{"compound": "Sn11PbSi2O16", "space_group": "Pmm2", "method": "r2SCAN+rVV10+SOC", "theoretical width of the largest electronic gap close to E_F [eV]": 1.590, "theoretical energy separation between the highest filled and lowest empty states [eV]": 1.590}